Bi₂Pd₅Sr, (001) slab, slab thickness of about 12 Å, indexed in the ordered cell, Bi atoms nearest the surface replaced with Pb by SCAN+rVV10 -> theoretical energy gap 0.00 eV